According to DFT-r2SCAN, a Zn atom (bonded to 4 O; 2.57 Å from the defect) at interstitial H (charge +1; as a hydroxyl; nearest metals Zn at 2.6 Å, Zn at 2.6 Å, In at 2.8 Å, In at 2.9 Å and Ga at 3.2 Å) in amorphous InGaZnO4 of low density (5.24 g/cm³) (remark: such values missed their lab check; a learned potential made the glass) has a ⁶⁷Zn quadrupole coupling C_Q (eQV_zz/h) of 18.1 MHz and a quadrupole asymmetry parameter η of 0.72.